HSE06+BSE gives rhombohedral Pb2CaB6O12 in R-3, rhombohedral a binding energy of the lowest direct exciton of 1.012 eV, an energy of the lowest bright exciton of 5.108 eV, an onset of strong absorption (10 per μm) of 4.901 eV, a reflectance at 589 nm of 9.939 % and a refractive index at 589 nm of 1.921. MS2 gives trigonal Cu2C2N2TeSe in P3m1, trigonal (remark: doubtful: it includes the strain energy of another functional's geometry) a formation energy of 0.42 eV/atom. r2SCAN gives orthorhombic BaCaPb4 in Pnma, orthorhombic a lattice constant a of 9.520 Å, a lattice constant b of 7.253 Å, a lattice constant c of 11.80 Å, a density of 8.206 g/cm³, a mean distance to the nearest neighbour of 3.220 Å and a shortest distance from Ca to its first shell of neighbours of 3.204 Å. r2SCAN gives ZnAl4As4S in R3m (-2.4% biaxial strain in the (0001) plane) a hole mass (harmonic mean over directions) of 0.346 m_e, an energy relative to the unstrained cell of 14.01 meV/atom and a mean in-plane stress, positive in tension of -4.337 GPa. PBEsol predicts that rhombohedral SrNiH6 in R-3m, rhombohedral has a calculated smallest direct gap of 2.236 eV. vdW-DF-cx predicts that MnZn3Te2Se2 in Cmm2 (on the lattice of MnNi3Te2Se2) has a largest spin moment on one atom of 3.793 μB. r2SCAN predicts that TiCo2IrSi5 in P3m1 (-1% biaxial strain in the (0001) plane) has a lattice constant a of 3.828 Å, a lattice constant c of 9.823 Å, a density of 6.639 g/cm³, a mean distance to the nearest neighbour of 2.328 Å, a shortest distance from Ti to its first shell of neighbours of 2.368 Å and a longest distance from Ti to its first shell of neighbours of 2.725 Å. DD-r2SCANH gives triclinic C5H9NO3S in P1, triclinic (at 4.5 GPa) a calculated smallest direct gap of 7.212 eV. vdW-DF-cx predicts that Ni2MnFe in Pmmm (remark: doubtful) has a density of states within about 0.4 eV of the Fermi level of 0.941 states/eV per atom, a spin polarisation near the Fermi level of -6.20 % and a largest spin moment on one atom of 2.746 μB. rev-vdW-DF2 gives rhombohedral Bi2Sb2Se3 in R-3m, rhombohedral (on the lattice of Bi2Sb2S3) a mean distance to the nearest neighbour of 2.892 Å and a mean distance from the Se site to its first shell of neighbours of 2.948 Å. PET-OMat-S (machine-learned potential) gives rhombohedral InGa2BP4 in R3m, rhombohedral an elastic constant C44 of 40.59 GPa, a Poisson's ratio (Hill average) of 0.265, a Vickers hardness (empirical estimate) of 6.604 GPa, a longitudinal speed of sound in a polycrystal of 5.782 km/s, a transverse speed of sound in a polycrystal of 3.271 km/s and an elastic Debye temperature of 400.7 K. SevenNet-0 (machine-learned potential) gives Ag6In2SnSb in P-6m2 a formation energy of 0.04 eV/atom. SevenNet-0 (machine-learned potential) gives tetragonal AgCo2GaTe4 in I-42m, tetragonal (remark: not the ground state) a formation energy of -0.10 eV/atom. LDA gives IrF4 in Fdd2 (at 2.5 GPa) a density of states within about 0.2 eV of the Fermi level of 0.735 states/eV per atom and a spin polarisation near the Fermi level of -80.60 %. r2SCAN+rVV10 predicts that orthorhombic tin telluride (SnTe) in Pnma, orthorhombic has a longest distance from Te to its first shell of neighbours of 2.989 Å. PET-OMat-S (machine-learned potential) predicts that tetragonal Co2Rh3Al3 in P4/mmm, tetragonal (remark: without LO-TO splitting) has a highest zone-center phonon frequency of 350 cm-1.